C1 F5 N1 S2 (P-1, No. 2)
functional: GLLB-SC
remark: doubtful
hole mass (harmonic mean over directions): 7.578 m_e

BaCuSeF (P4/nmm), on the lattice of SrCuSeF
functional: r2SCAN meta-GGA
remark: doubtful
hole mass (harmonic mean over directions): 0.700 m_e

beryllium zinc sulfide (Be2Zn3S5) (R3m, No. 160)
functional: r2SCAN+D4
hole mass (harmonic mean over directions): 0.521 m_e

La2FeAlO6 (C2/m)
functional: DFT (PBEsol)
remark: doubtful
hole mass (harmonic mean over directions): 1.684 m_e